{"compound": "abstraction RhCl(CO)2(g) + SiCl3(g) → Rh(CO)2(g) + SiCl4(g)", "method": "transition-state theory with Eckart tunneling on PW6B95-D3(BJ)//ωB97X-D3(BJ)", "remark": "not checked against measurements; in ωB97M-V at 300 °C it's limited by collisions, so only an upper bound; part of the path wasn't followed, so the barrier may be higher; overstated, as the saddle lies below the reactants", "log10 of the high-pressure-limit rate constant (cm³ molecule⁻¹ s⁻¹) at 100 °C": -9.6, "log10 of the high-pressure-limit rate constant (cm³ molecule⁻¹ s⁻¹) at 200 °C": -9.6, "log10 of the high-pressure-limit rate constant (cm³ molecule⁻¹ s⁻¹) at 300 °C": -9.5, "log10 of the high-pressure-limit rate constant (cm³ molecule⁻¹ s⁻¹) at 400 °C": -9.5}
{"compound": "the gas-phase dissociation Zr(allyl)Cl3⁻ → ZrCl3 + allyl⁻", "method": "ωB97M-V//ωB97X-D3(BJ)", "remark": "not checked against measurements", "0 K dissociation energy [eV]": 3.90}
{"compound": "gas-phase electron-impact dissociative ionization BHI2 + e⁻ → I⁺ + BHI + 2e⁻", "method": "CCSD(T)//ωB97X-D3(BJ)", "remark": "not checked against measurements", "thermochemical reaction threshold ΔE(0 K) [eV]": 13.71}
{"compound": "a free-standing (101) film of 6 cation layers cut from tetragonal (P42/nmc) Hf0.5Zr0.5O2", "system": "indexed on a 3.6 × 3.6 × 5.2 Å cell, Hf and Zr in alternate planes, with 2 H2O taken up on each face per 45 Å² cell", "method": "r2SCAN+rVV10", "remark": "not checked against measurements; sensitive to the arrangement of H", "average bond length d_avg in cation layer 1 counted from the side where the vacuum level is higher [angstrom]": 2.116, "average bond length d_avg in cation layer 2 counted from the side where the vacuum level is higher [angstrom]": 2.134, "average bond length d_avg in cation layer 3 counted from the side where the vacuum level is higher [angstrom]": 2.144, "average bond length d_avg in cation layer 4 counted from the side where the vacuum level is higher [angstrom]": 2.144, "average bond length d_avg in cation layer 5 counted from the side where the vacuum level is higher [angstrom]": 2.139, "average bond length d_avg in cation layer 6 counted from the side where the vacuum level is higher [angstrom]": 2.124}
{"compound": "reaction Ti(N(CH3)2)2* → Ti(N(CH3)2)* + N(CH3)2* on N/Ti-terminated TiN(100)", "method": "r2SCAN+rVV10//rev-vdW-DF2", "remark": "the same calculation in rev-vdW-DF2 missed its lab check", "forward barrier E_a,fwd, referenced to the adsorbed reactant [eV]": 2.11}
{"compound": "bare copper(111)", "system": "reaction RuO4 → RuO3* + O* at a full inhibitor layer of methanethiol (bound by MeSH → CH3S* + ½ H2; 6.1 per nm²), less one molecule per cell,, 1.48 nm² periodic slab, gas held at 10 Pa", "method": "transition-state theory on rev-vdW-DF2//r2SCAN+rVV10", "remark": "not checked against measurements; an unconfirmed saddle; the inhibitors move aside, over an unknown barrier; with estimated vibrations", "Arrhenius activation energy of the reaction from the adsorbed state at 250 °C [eV]": 0.95, "log10 of the forward rate constant from the adsorbed state (s⁻¹) at 250 °C": 4.0, "decadic logarithm of the reverse reaction rate constant, k in s⁻¹, at 250 °C": 12.1, "log10 of the site-normalised forward rate (s⁻¹) at 250 °C, reverse step neglected": 3.8}
{"compound": "4H-silicon carbide", "space_group": "P63mc, no. 186", "system": "O-vacancy pair (O_C–Va_Si), most favourable atomic arrangement for each defect charge", "method": "DFT-HSE06", "remark": "not checked against measurements", "formation energy relative to the unstrained crystal at -1.5% hydrostatic volume strain, defect charge 0 [meV]": -23, "formation energy relative to the unstrained crystal at +1.5% hydrostatic volume strain, defect charge 0 [meV]": 8, "ΔE_form (-2% biaxial strain, (001) plane, q = 0) [meV]": -36, "ΔE_form (+2% biaxial strain, (001) plane, q = 0) [meV]": -115, "strain-induced shift in formation energy for the lowest-energy defect orientation, uniaxial stress along [100], -1% strain, q = 0 [meV]": -57, "strain-induced shift in formation energy for the lowest-energy defect orientation, uniaxial stress along [100], +1% strain, q = 0 [meV]": -43}
{"compound": "reaction Ti(N(CH3)2)2(Cp)* → Ti(N(CH3)2)2* + (Cp)* on Al-terminated Al3Ti(110)", "method": "r2SCAN+rVV10//rev-vdW-DF2", "remark": "this method puts whole depositions too far uphill; may include the slab's own magnetism", "reaction energy with each species adsorbed separately [eV]": 0.52}
{"compound": "one Mn atom on free-standing graphene with a six-atom hole (one ring) whose 6 rim atoms each carry one F", "method": "rev-vdW-DF2 on r2SCAN+rVV10 geometries", "remark": "the same calculation in r2SCAN+rVV10 missed its lab check; a lower state that displaces an atom of the sheet isn't counted", "binding energy at the most stable site, relative to the free atom (positive = bound) [eV]": 0.49, "energy at the most stable site relative to an adatom on the pristine sheet [eV]": -0.29}
{"compound": "dissociation step Ti(CH3)Cl2(a) → TiCl2(a) + CH3(a) on the Si-terminated C49-TiSi2(021) slab (bulk cell with a < c < b)", "method": "rev-vdW-DF2", "remark": "this method missed its lab check; the surface itself rearranges", "forward barrier E_a,fwd, referenced to the adsorbed reactant [eV]": 0.25}
{"compound": "bare NiSi (010) substrate (Pnma axes, b < a, c)", "system": "Si atom (bonded to 3 C and N) of intact adsorbed SiMe3(NMe2), at a coverage of 0.89/nm²", "method": "r2SCAN ΔSCF on r2SCAN+rVV10 geometries", "remark": "not checked against measurements; the thin slab distorts; the surface is metastable, as it has a lower form; the hole is probably overscreened in this small cell", "core-level Si 2p3/2 binding-energy shift (relative to Si bonded to N and 3 C in gaseous SiMe3(NMe2), after adding the adsorbate-free surface's work function) [eV]": 0.63, "final-state (screening) part of the Si 2p3/2 shift (relative to Si bonded to N and 3 C in gaseous SiMe3(NMe2), after adding the adsorbate-free surface's work function) [eV]": -1.70}
{"compound": "H-adsorbed NiAl(110) (θ = 8.7 H/nm², initially adsorbate-free surface)", "system": "0.92 nm^2 surface supercell", "method": "r2SCAN+rVV10", "remark": "this method missed its lab check on level shifts", "electron work function [eV]": 4.33, "Φ(modified) − Φ(unmodified) [eV]": -0.55}